Calculated properties

Ba2MoWO6 in Fm-3m was studied in WC (remark: doubtful: it includes the strain energy of another functional's geometry), where its energy of mixing ΔE_mix (reference states: BaMoO3 and BaWO3, both in space group Pm-3m) equals -6.459 meV per atom.